Crystal	Case	Theory	Remark	O 1s core-level binding energy shift relative to the O average in the defect-free film [eV]
amorphous Ga2O3	O atom (neighbours Ga at 1.83 Å (which has 4 O), Ga at 1.89 Å (4 O), Ga at 1.94 Å (5 O)), defect-free, quenched sample 6	LAK ΔSCF on r2SCAN geometries	not checked against measurements; a learned potential made the glass	0.46